{"compound": "Sn3GeO8", "space_group": "Immm, orthorhombic", "system": "interstitial iron atom (Fe_i)", "method": "the study of a defect (r2SCAN, against HSE06's band edges)", "defect's formation energy in mid-gap, under the growth that favours it [eV]": -0.10, "interstitial's formation energy in mid-gap, from its element [eV]": -0.29}